compound & symmetry & case & functional & remark & result \\
\hline
Ge(001)-(2×1) with all other surface sites capped by H & - & reaction I* + H* → HI(g) (recombinative desorption) at facing atoms of two dimer rows (Ge-I and Sn-H), A = 2.56 nm² per surface cell & RPBE//r2SCAN+rVV10 & r2SCAN+rVV10 missed its lab check on barriers; a spin crossing wasn't calculated; its electronic state is in doubt; no saddle was found & activation energy 1.80 eV; effective energy barrier including the desorption step (largest climb from any state to any later state) 1.87 eV \\
β-Si3N4(0001) with surface densities of 6.0 NH2/nm² and 6.0 NH/nm² & - & etch step (*N)2(*NH)Si(NH2) + HCl(g) → (*N)2(*NH)SiCl + NH3(g) (HCl replacing NH2), surface area of 1.50 nm² per cell & rev-vdW-DF2//r2SCAN+rVV10 & r2SCAN+rVV10 missed its lab check on barriers; a higher saddle may lie on the way; the saddle covers only a later part of the step; the saddle covers only part of the step & reverse reaction barrier with the products still adsorbed 1.48 eV \\
Si-I & - & substitutional gallium impurity neighboring a manganese interstitial defect, charge 0, spin 2, about Cs symmetry, nucleus: Si with 4 Si at 2.36 to 2.42 Å and 1 Mn at 2.74 Å, 2.74 Å from the atom with the most spin & HSE06 & - & spin-up minus spin-down electron count in the atom's Voronoi cell 0.011 electrons; s-orbital spin population in the atom's PAW sphere 0.002 electrons; p contribution to the site's PAW-sphere spin magnetisation 0.007 electrons \\
amorphous In2O3 & - & In atom (neighbours O at 2.10, 2.11, 2.14, 2.16 and 2.25 Å; nearest metal In at 3.23 Å; 2.61 Å from the defect) at interstitial H (charge +1; as a hydroxyl; nearest metals In at 2.6 Å, In at 2.7 Å, In at 2.7 Å, In at 2.9 Å and In at 2.9 Å) & HSE06 on r2SCAN geometries & such values missed their lab check, which had only other elements; a learned potential made the glass & quadrupole coupling constant C_Q of ¹¹⁵In -215 MHz; asymmetry parameter of the nuclear quadrupole interaction 0.79 \\
hydroxylated monoclinic ZrO2(-111), with 4.5 bridging OH per nm² & - & surface Zr atom (bonded to 6 O, and to Cl of the adsorbate; 1.5 Å below the adsorbate-free surface's top heavy atom; one of 2 alike) beside intact adsorbed TiCl4, coverage 0.75 per nm² & HSE06 ΔSCF on r2SCAN+rVV10 geometries & its lab check passed, but had no case like this; its calibration, in a metal, may not carry over; a bond of the surface opens; less sure for a transition metal in a compound & Zr 3d5/2 core ionization energy (relative to the vacuum level of the surface with no adsorbate, calibrated using one experimental peak) 186.28 eV \\
Zr(cyclo[C(CH3)CHCCHCH])(CH3O)(MeCp)(CH3) adsorbed on Al-terminated D023-ZrAl3(110) & - & - & rev-vdW-DF2 & - & shortest C–Al bond length between adsorbate and surface 1.99 angstrom; shortest O–Al bond length between adsorbate and surface 1.90 angstrom; maximum Zr-C bond length within the adsorbate 2.58 angstrom; length of the longest C-C bond within the adsorbed species 1.50 angstrom; internal Zr-O bond length of the adsorbate 2.19 angstrom; internal C-O bond length of the adsorbate 1.45 angstrom \\
N-decorated O vacancy near the interface of amorphous SiO2 on amorphous InGaZnO4 & - & within non-crystalline InGaZnO4, 1.2 Å from interface no. 2 & HISS & one site in one model; the defect moves or rebonds away from this site; includes a wider rearrangement of the stack; an unsure charge correction; the same calculation in HSE06 missed its lab check & (+5/+4) charge transition level above the a-InGaZnO4 VBM 1.75 eV \\
wurtzite AlN & No. 186 & hafnium substituting for aluminum neighboring a hydrogen interstitial defect, charge +1, spin 1/2, about Cs symmetry, nucleus: N with 4 Al at 1.90 to 1.92 Å and 1 H at 2.05 Å, 2.05 Å from the atom with the most spin, mean of 2 alike & PBEsol on HSE06 geometries & this charge is never the stable one & isotropic ¹⁴N hfcc 11.0 MHz; ¹⁴N anisotropic hyperfine constant b (A∥ = a + 2b) 4.25 MHz; ¹⁴N quadrupole coupling constant e²qQ/h 0.38 MHz; spin-up minus spin-down electron count in the atom's Voronoi cell 0.081 electrons \\
tetragonal TiSrO3 & - & ruthenium substituting for titanium, spin state with total moment 3 μB for defect charge +1 and 2 μB for defect charge 0 & DD-r2SCAN & depends on the cell's size; may include a distortion of the host itself; such values missed their lab check & relaxation energy in charge state +1, from the equilibrium geometry of charge state 0 0.88 eV; Huang-Rhys parameter for charge state +1, from the relaxed geometry of charge state 0 17; effective vibrational energy ħΩ of the charge +1 state along the +1/0 configuration coordinate 43 meV; relaxation energy in charge state 0, from the equilibrium geometry of charge state +1 0.89 eV; Huang-Rhys parameter for charge state 0, from the relaxed geometry of charge state +1 16; effective vibrational energy ħΩ of the charge 0 state along the +1/0 configuration coordinate 46 meV \\
cubic Y2O3 & No. 206 & germanium substituting for yttrium neighboring an oxygen self-interstitial, charge +2, spin 1/2, on the Y site with 6 O at a mean 2.28 Å, about C1 symmetry, nucleus: O with 3 Y at 2.26 to 2.35 Å and 1 O at 2.58 Å, with the most spin & r2SCAN on HSE06 geometries & in a test radical the isotropic part was over 25% off the all-electron value & ¹⁷O isotropic hyperfine coupling constant -84.1 MHz; anisotropic part b of the ¹⁷O hyperfine interaction (A∥ = a_iso + 2b) -110 MHz \\
H2O2/F⁻ oxidation of the Ge-H bond in the SiGe cluster model Ge(SiH3)3-H, in water & - & 3 extra waters included explicitly, relative to the preassociated etchant at 1 M, single-step oxidation path & ωB97M-V/C-PCM//B3LYP-D4 & this method missed its lab check & ΔG of the reactant complex vs. separated reactants (25 °C) 30.6 kJ/mol; ΔG(separated reactants → product complex) at 25 °C -312.5 kJ/mol \\
oxygen-vacancy–nitrogen complex near the interface of m-HfO2(001) grown on a-SiO2 & - & 0.5 Å inside the m-HfO2 layer, measured from interface 2 & HSE06 & one site in one model; includes a wider rearrangement of the stack; not checked against measurements & passivation reaction energy (negative if exothermic) exchanging atoms with N2 molecules (Fermi level at mid-gap of monoclinic HfO2) -0.79 eV; passivation reaction energy (negative if exothermic) from NH3, releasing 3/2 H2 (Fermi level at mid-gap of monoclinic HfO2) 0.33 eV \\
OH adsorbate on Rh(111) with an existing adlayer of 1.9 C5H4Me per nm² & - & in-plane cell area 1.57 nm² & rev-vdW-DF2 & this method missed its lab check on clean surfaces; the clean surface's cell may differ in width & change in adsorption energy relative to the clean surface (positive = weaker binding) -0.01 eV \\
Nb adatom on a free-standing 1T-PtSe2 monolayer with a nearest-neighbour Se divacancy across the layer, one vacancy in the top and one in the bottom face & - & - & rev-vdW-DF2 on r2SCAN+rVV10 geometries & not checked against measurements; may not be converged; a trap on the path costs more to leave & cross-layer diffusion barrier starting at the landing site 0.99 eV \\
hexagonal BN & - & silicon substituting for boron neighboring the nitrogen vacancy, at the measured lattice, charge -1, spin 1/2, about C2 symmetry, nucleus: B with 3 N at 1.43 to 1.47 Å, 3.02 Å from the atom with the most spin, mean of 2 alike & r2SCAN on HSE06 geometries & - & ¹¹B quadrupolar coupling constant CQ 3.61 MHz; spin-up minus spin-down electron count in the atom's Voronoi cell 0.006 electrons \\
hydrogenated amorphous silicon carbide (SiC:H) with 42% H (modelled as Si40C44H60) & - & reaction Si-H + H2S → Si-SH + H2 of one molecule with one Si-H bond, lowest found in a search over such bonds & r2SCAN+rVV10 & this method missed its lab check on reaction energies; the glass is a bond-switching model & reaction energy E_rxn (w.r.t. the isolated molecule and bare glass, by-product outgassed, negative if downhill) -0.75 eV \\
ordered Hf0.5Zr0.5O2 & No. 7 & fluorine substituting for oxygen neighboring yttrium substituting for zirconium, polar orthorhombic phase, Hf and Zr in alternate (001) planes, charge -1, spin 1/2, on the O site with 1 Hf and 2 Zr at a mean 2.11 Å, about C1 symmetry, nucleus: Zr with 6 O at 2.11 to 2.40 Å and 1 F at 2.19 Å, with the most spin & PBEsol on HSE06 geometries & not checked against measurements; this charge is never the stable one & CQ(⁹¹Zr) 21.7 MHz \\
bismuth- and potassium-codoped perovskite SrHfO3, 1 Bi and 1 K for Sr per 8 formula units & - & lowest-energy ordering sampled, stress-free Pm structure & r2SCAN+rVV10 & not checked against measurements & ⟨Sr–X⟩ bond length 2.680 angstrom; minimum first-shell bond length R_min of Sr 2.499 angstrom; ECN of Sr 8.2; greatest distance of any Sr atom from its ideal site 0.21 angstrom; ⟨Bi–X⟩ bond length 2.492 angstrom; minimum first-shell bond length R_min of Bi 2.394 angstrom \\
wurtzite-phase Al0.86Sc0.14N(0001) layer between two aluminum (111) contacts held at the same potential & - & 8-cation-layer monodomain film, zigzag-chain ordering of the minority cation, abrupt interfaces, face-centered cubic aluminum strained to match & TASK on r2SCAN+rVV10 geometries & the same calculation in r2SCAN+rVV10 missed its lab check; an electrode reconstructed; includes any change in the interface's bonding & electron barrier change ΔΦn upon polarization switching (away from the electrode minus toward it) -0.30 eV \\
hydroxylated α-Al2O3(0001) surface with 15.3 bridging OH groups per nm² & - & W atom (in a molecule with no bond to the surface; bonded to 4 N) of intact adsorbed W(NtBu)2(NMe2)2, adsorbate coverage of 0.73 per nm² & PBEsol ΔSCF on r2SCAN+rVV10 geometries & its lab check passed, but had no case like this; its calibration, in a metal, may not carry over; less sure for a transition metal in a compound & W 4f7/2 core ionization energy (relative to the vacuum level of the surface with no adsorbate, calibrated using one experimental peak) 37.23 eV \\
monolayer of MoS2 & - & one impact of a neutral 25 eV Xe atom, incident along the normal, aimed at a point 0.1 Å from the highest Mo atom, on a line that passes 1.77 Å from S at the top and 1.80 Å from S at the top, slab at 0 K, at the moment of the greatest force on the projectile & r2SCAN & not checked against measurements; one trajectory, not a mean & relative potential energy (reference: substrate at rest, projectile far from the surface) 10.92 eV \\
surface reaction HCOOH(ads) → HCO(ads) + OH(ads) on CO-covered Ru(0001) (5.9 CO per nm²) & - & in-plane cell area 1.02 nm² & rev-vdW-DF2 & this method missed its lab check on clean surfaces' barriers & activation energy (Ea) relative to the adsorbed reactant state 0.56 eV; transition-state energy relative to that on the clean surface, both referenced to the gas phase 0.09 eV \\
monoclinic (P21/c) Hf0.5Zr0.5O2 with Al on 6.25% of the cation sites and P on 6.25% of the cation sites & - & stress-free, one quasi-random Hf14Zr14Al2P2O64 cell & LDA & not checked against measurements; a more distorted form of the stress-free monoclinic phase is lower & one third of the trace of the optical dielectric tensor 4.88 \\
amorphous gallium zinc oxide with an atomic Ga:Zn ratio of 5:1 & - & Ga atom (neighbours O at 1.85, 1.87, 1.92, 1.96 and 2.07 Å; nearest metal Ga at 2.89 Å), defect-free, melt-quenched sample 6 & LAK ΔSCF on r2SCAN geometries & not checked against measurements; a learned potential made the glass & Ga 2p XPS binding energy shift vs. the mean over Ga atoms in the defect-free film -0.37 eV \\